Calculated properties

reaction Ni(tmeda)Cl2* → Ni(CH3N(CH3)CH2CHN(CH3)CH3)Cl2* + H* on Al-terminated NiAl(100), tmeda: tetramethylethylenediamine
functional: r²SCAN+rVV10//rev-vdW-DF2
remark: this method puts whole depositions too far uphill; may be bound too weakly, as this method favours another spin
reaction energy E$_{rxn}$, non-interacting separate adsorbates: -0.36 eV

alpha-calcium fluoride, F–vacancy defect pair (F$_{\mathrm{i}}$–V$_{\mathrm{Ca}}$), global-minimum configuration found for each charge state
functional: HSE06 hybrid DFT
remark: the supercell may bias an open shell's anisotropy; not checked against measurements
lowest diagonal component of the elastic dipole tensor in its principal axes, for charge state -2 and a Fermi level at the valence band edge (positive if it swells the crystal): 9.8 eV
intermediate principal value of the elastic dipole tensor (positive = expansive) for charge state -2, Fermi level at the VBM: 13.4 eV
maximum principal elastic dipole, charge -2, E$_F$ − E$_{VBM}$ = 0 (positive for expansion): 13.4 eV

a-Ga$_2$O$_3$ containing one excess H2O as molecular water or two hydroxyls, E$_F$ = E$_{CBM}$, with H2O(g) as reference
functional: HISS
remark: a learned potential made the glass; not checked against measurements, and a related check on crystals missed; without dispersion
σ of the two-hydroxyl formation energy over sites adjacent to voids (charge 0): 0.51 eV
site-to-site scatter (1σ) of the formation energy next to voids, q = 0, molecular: 0.47 eV

the reaction AlI2* → AlI* + I* on Al/Cu-terminated η2-CuAl(001) (axes b < c < a)
functional: harmonic transition-state theory on rev-vdW-DF2
remark: this method missed its lab check on barriers
log10(k$_f$/s⁻¹) at 200 °C: 11.1
log10(k$_f$/s⁻¹) at 300 °C: 11.3
log10(k$_f$/s⁻¹) at 400 °C: 11.5
log₁₀(k_−1/s⁻¹), reverse step, per site with θ = 1 for each reacting adsorbate, T = 300 °C: 10.0

($\bar{1}$11) surface of monoclinic ZrO$_2$, hydroxylated with 4.5 bridging OH per nm², reaction O-AlEt2* + H2O → O-AlEt(OH)* + C2H6 (co-reactant's ligand exchange; following O-H* + AlEt3 → O-AlEt2* + C2H6; the grafted Al is bonded to two O of the surface), 1.33 nm² supercell
functional: r²SCAN+rVV10
remark: not checked against measurements; other bonds change too
reaction energy with reactants and products at infinite separation: -2.07 eV
energy change on going from infinitely separated reactants to surface-bound products, before any desorb: -2.37 eV
gaseous product desorption energy: 0.30 eV

gas-phase dissociation CoCp(C2Me2)(CO) → Co(C2Me2)(CO) + Cp, C2Me2: 2-butyne
functional: ωB97M-V//ωB97X-D3(BJ)
remark: not checked against measurements; the double hybrid and the other functionals disagree
bond dissociation energy at 0 K: 2.96 eV

2×1-reconstructed diamond(001) surface, otherwise fully H-terminated, reaction H(g) + F* → HF(g) (abstraction by a radical) at a surface C atom, neighbouring C atom carrying H, lateral cell area 1.01 nm²
functional: HSE06-D3(BJ)//r²SCAN+rVV10
remark: not checked against measurements
binding energy before reaction (negative if bound): -0.02 eV
energy of the separated products relative to the separated reactants: -0.71 eV
reaction energy excluding product desorption (separated reactants to adsorbed products): -1.14 eV
product desorption energy: 0.44 eV

amorphous indium gallium zinc oxide with an atomic ratio of In:Ga:Zn = 1:4:1, O atom (bonded to 3 Ga; 2.37 Å from the defect) at an O vacancy holding two H (charge +2; as one H on metal and a hydroxyl; the missing O was bonded to 1 In, 1 Ga and 2 Zn; nearest metals Zn at 1.9 Å, Zn at 2.0 Å, Ga at 2.2 Å, In at 2.4 Å and Ga at 3.5 Å)
functional: LAK on r²SCAN geometries
remark: such values missed their lab check; a learned potential made the glass; the structure isn't a minimum in HSE06
C_Q(¹⁷O): 5.79 MHz

Hf$_{0.5}$Zr$_{0.5}$O$_2$ in the antipolar Pbca structure with a cation-site Sn doping level of 6.25%, in-plane lattice fixed to the polar phase's (111) plane at 0% biaxial strain, most stable orientation of this phase, one Hf$_{15}$Zr$_{15}$Sn$_2$O$_{64}$ special quasirandom structure
functional: r²SCAN+rVV10
effective coordination of Sn atoms: 6.9
average bond length of Sn: 2.132 Å
effective coordination of Hf atoms: 6.9
average bond length of Hf: 2.138 Å
effective coordination of Zr atoms: 6.8
average bond length of Zr: 2.150 Å

interstitial H near the interfaces of the ZrO$_2$/SiO$_2$ stack on Si(001), interface 2 (first one between SiO$_2$ and ZrO$_2$), 0.4 Å into a-ZrO$_2$, bonded to 1 O (charge +1) or 2 Zr (charge -1)
functional: TASK
remark: one site in one model; one charge is only metastable; includes a wider rearrangement of the stack; the H stays a proton, with its electrons on the stack's own atoms; the same calculation in HSE06 missed its lab check
defect level (+1/0) above E$_V$ of silicon: 1.24 eV

metathesis reaction Sc(C$_2$H$_5$)$_2$Br + Zn(C$_2$H$_5$)$_2$ → Sc(C$_2$H$_5$)$_3$ + Zn(C$_2$H$_5$)Br in the gas phase
functional: ωB97X-D3(BJ)
reaction entropy change ΔS at 298 K and a pressure of 1 bar: -1.4 J/(mol K)
reaction zero-point energy change ΔE$_{ZPE}$: -3.6 kJ/mol

CdTe (cadmium telluride), Pd-for-Cd substitution (Pd$_{\mathrm{Cd}}$), total magnetization (μB): 3 for q = +1, 2 for q = 0
functional: HSE06 hybrid DFT
remark: such energies were too low in their lab check
E$_{em}$ for electron capture at q = +1 (vertical, if radiative): 1.15 eV
vertical excitation energy from the VBM to the defect level, initial charge state +1: 0.36 eV

O vacancy plus Cl close to the interface between orthorhombic-phase HfO$_2$(100) and amorphous SiO$_2$, 0.3 Å deep in the o-phase HfO$_2$, relative to interface 1
functional: TASK
remark: one site in one model; shallow levels aren't counted; the passivant doesn't stay bonded at the defect; includes a wider rearrangement of the stack; its depth differs with its charge
stable charge q for E$_F$ at the VBM of orthorhombic HfO$_2$: 3 e
q$_{stable}$ at E$_F$ = E$_{CBM}$ of orthorhombic HfO$_2$: -1 e

the gas-phase protolysis GeHI3 + HI → GeI4 + H2
functional: transition-state theory with Eckart tunneling on ωB97M-V//ωB97X-D3(BJ)
remark: this method missed its lab check on rates
log10 of the per-collision reaction probability at 100 °C in the high-pressure limit: -29.3
log10 of the per-collision reaction probability at 200 °C in the high-pressure limit: -24.0
log10 of the per-collision reaction probability at 300 °C in the high-pressure limit: -20.5
log10 of the per-collision reaction probability at 400 °C in the high-pressure limit: -18.0

Pt(111)/w-AlN(0001)/Pt(111) capacitor in short circuit, 8 cation planes thick, fcc Pt strained to fit the film, abrupt single-domain model, with 1/3 H added for each outermost cation at its top interface, polarized away from the top interface
functional: LDA on r²SCAN+rVV10 geometries
remark: the same calculation in HSE06 missed its lab check; an electrode reconstructed
electron injection barrier at the electrode from which the polarization points away: 2.99 eV
n-type Schottky barrier with polarisation pointing towards the interface: 3.05 eV
φ$_{Bp}$ at the interface where P points from the electrode into the film: 1.33 eV
E$_F$ − E$_V$ at the interface that the polarisation points towards: 1.28 eV

H-terminated 4H-SiC(0001), reaction SiH4(g) + H* → SiH3* + H2(g) (exchange with a surface group; the molecule's Si atom gives one of its own H atoms to the leaving group, and takes the surface's) at a surface Si atom, 0.98 nm² surface cell
functional: r²SCAN+rVV10
remark: not checked against measurements
E$_{rxn}$ at the most stable site found (separated products vs. separated reactants): 0.17 eV

bimolecular surface step on Al/Co-terminated CoAl(110) that takes Co(tmeda)Cl2* + AlCl3* to Co(tmeda)Cl* + AlCl4*, tmeda: tetramethylethylenediamine
functional: rev-vdW-DF2
remark: this method puts whole depositions too far uphill; a bond is so stretched that an adsorbate may be little more than its pieces
reaction energy E$_{rxn}$, non-interacting separate adsorbates: -1.03 eV

amorphous indium gallium zinc oxide with an atomic ratio of In:Ga:Zn = 2:1:3, O atom (bonded to 2 Ga and 1 Zn at 1.82 to 2.00 Å), pristine, quenched model 5
functional: HSE06 on r²SCAN geometries
remark: such values missed their lab check; a learned potential made the glass
C_Q(¹⁷O): 4.45 MHz

non-crystalline In-Zn oxide of metal composition In:Zn = 1:2, Zn atom (with a share of the trapped electrons; neighbours O at 1.98, 2.03 and 2.19 Å; nearest metal Zn at 2.60 Å; 1.46 Å from the defect) at an O vacancy with one H 2.9 Å away (charge -1; as H on metal; the missing O was bonded to 4 Zn; the metals nearest to the vacant site are Zn at 1.5 Å, Zn at 1.6 Å, Zn at 1.8 Å, Zn at 2.3 Å and Zn at 3.2 Å)
functional: HSE06 ΔSCF on r²SCAN geometries
remark: not checked against measurements; a learned potential made the glass; it may ionize in a larger cell; metals trap two of the electrons, and in HSE06 such forms are almost never as stable as charge +1; without the cell's charged background, about 0.2 eV higher per unit of positive charge
Zn 2p XPS binding energy shift vs. the mean over Zn atoms in the defect-free film: -0.09 eV

molybdenite (molybdenum(IV) sulfide) (space group P6$_3$/mmc), Se–O defect pair (Se$_{\mathrm{S}}$–O$_{\mathrm{S}}$), 2H polytype, at the measured lattice, charge 0, C1 symmetry, local vibrational mode: the 3rd highest of 4
functional: r2SCAN meta-GGA
remark: may lie within the host's longitudinal optical band
mode kinetic energy fraction on the defect O: 0.86
fraction of the mode's kinetic energy on a Mo atom 2.07 Å from the defect's O atom: 0.05
mode KE fraction on one Mo at 2.06 Å from defect O (higher of 2 values): 0.03
mode KE fraction on one Mo at 2.06 Å from defect O (lower of 2 values): 0.03
inclination to the c axis of the motion of the oxygen atom in the defect: 88 °

Sn on In's site with added F near the interface of amorphous HfO2 on amorphous In2O3, 3.0 Å into the amorphous In2O3 from interface 1
functional: r2SCAN meta-GGA
remark: one site in one model; includes a wider rearrangement of the stack; not checked against measurements
binding energy of F relative to interstitial F at 5.8 Å into the amorphous In$_2$O$_3$, positive for bound, E$_F$ at the a-In$_2$O$_3$ VBM: -0.47 eV

cubic GaAs (gallium(III) arsenide) (space group F$\bar{4}$3m), substitutional Ge on the Ga site at the As-core 90° Shockley partial, Burgers vector 1/6⟨112⟩, line along ⟨110⟩, glide plane (111), core structure: glide set, with the double-period reconstruction, one defect per 16.0 Å of line
functional: HSE06 on r²SCAN geometries
remark: the same calculation in r2SCAN missed its lab check in Si; includes the potential of a charged line, which depends on the cell
defect–dislocation binding energy at E$_F$ = E$_V$ + 0.25 eV, positive for attraction: -0.04 eV
defect–dislocation binding energy at E$_F$ = E$_V$ + 1.11 eV, positive for attraction: 1.44 eV

ligand redistribution WBr5(g) + SiH2I2(g) → WBr4I(g) + SiH2BrI(g)
functional: ωB97M-V//ωB97X-D3(BJ)
remark: not checked against measurements; strong spin-orbit coupling is left out
ΔH$_{rxn}$ at 298 K: -7.9 kJ/mol
ΔG of reaction at 100 °C and 1 bar: -10.2 kJ/mol
ΔG of reaction at 200 °C and 1 bar: -10.6 kJ/mol
ΔG of reaction at 300 °C and 1 bar: -11.0 kJ/mol
ΔG of reaction at 400 °C and 1 bar: -11.3 kJ/mol

amorphous In-Ga-Zn oxide (In:Ga:Zn = 1:3:6), Zn atom (bonded to 4 O; 3.88 Å from the defect) at interstitial H (charge -1; as a hydroxyl; nearest metals Ga at 2.3 Å, Zn at 2.3 Å, Zn at 2.6 Å, Zn at 2.7 Å and Zn at 2.8 Å)
functional: r2SCAN meta-GGA
remark: not checked against measurements; a learned potential made the glass; metals trap two of the electrons, and in HSE06 such forms are almost never as stable as charge +1; without the cell's charged background, about 0.2 eV higher per unit of positive charge; with the core hole its sign may differ
initial-state contribution to the Zn 1s binding energy shift from the average over Zn atoms in the defect-free film: -0.26 eV
change in the atom's initial-state Zn 1s binding energy on introducing the defect: 0.02 eV